Computed values

When HfNbO4 (Pmmn, No. 59) (+1% biaxial strain in the (001) plane) is calculated with PET-OMAD-S (machine-learned potential), the mean atomic volume is 10.7 A^3/atom.
We ran SevenNet-l3i5 (machine-learned potential) on Pr3CdC (Pm-3m) and found that its mean atomic volume is 27.7 A^3/atom.